Simulation summary

According to PBEsol, Se substituting for Cl (3-fold site) in K4W2OCl10 [Fmmm] (1 in 20) (remark: doubtful: it relaxed to a cell whose proportions differ from the given one's by over 8%) has a N(E) within ~0.4 eV of E_F of 0.546 states/eV per atom.
At the PBEsol level, La2BiTe [I4_1/amd, no. 141] shows an atomic volume of 34 Å3/atom.
According to HISS, a neutral nitrogen interstitial (N(i)) in LaY2Pd9 [P4/mmm, no. 123] (24-site supercell) has a N(E) within ~0.4 eV of E_F of 0.167 states/eV per atom.
According to PBEsol, the (010) Rb2Cu2ZrS4 surface [C2/m, no. 12] (thickness t = 7.6 Å) has a calculated E_g^dir of 1.428 eV.